DFT results

With PBEsol, we obtain for wurtzite Al₀.₇₅Sc₀.₂₅N alloyed with Y at 8.33% of the cation sites ((0001) epitaxial film, -3% biaxial strain, alloy modeled by one Al₃₂Sc₁₂Y₄N₄₈ SQS) (remark: the same calculation in r2SCAN+rVV10 missed its lab check) an optical permittivity perpendicular to c of 5.49 and an optical permittivity along c of 5.67.
With r2SCAN, we obtain for wurtzite GaN alloyed with In at 33.3% of the cation sites ((0001) epitaxial film, -2% biaxial strain, alloy modeled by one Ga₃₂In₁₆N₄₈ SQS) (remark: the same calculation in r2SCAN+rVV10 missed its lab check) an optical permittivity perpendicular to c of 5.96 and an optical permittivity along c of 6.33.